First-principles data

- AlB2-type MnB2 (space group P6/mmm), Cd substituting for Mn, 1 in 8: MS1 density of states within about 0.4 eV of the Fermi energy 0.212 states/eV per atom, near-EF spin polarization -3.68 %, net spin magnetisation per cell 4.425 μB, highest spin magnetic moment among all atomic sites 3.419 μB
- TiNiAg (space group I4mm), Zn substituting for Ni, 1 in 9: r2SCAN meta-GGA density of states within about 0.4 eV of the Fermi energy 0.494 states/eV per atom
- Rh₃Ta₄ (space group #191), neutral tantalum vacancy (15-fold site), 28-atom cell: r2SCAN meta-GGA density of states within about 0.4 eV of the Fermi energy 0.684 states/eV per atom
- Nb2MoSi2 (space group P4/mbm), W substituting for Mo, 1 in 6: SOGGA density of states within about 0.4 eV of the Fermi energy 0.618 states/eV per atom